WC run on Mn3FeHg2Al2 in No. 69, in the Mn3FeZn2Al2 lattice finished: density of states N(E) averaged over approximately E_F ± 0.2 eV = 0.553 states/eV per atom, spin polarization P close to the Fermi level = -45.37 %, maximum spin magnetic moment on a single atom = 2.455 μ_B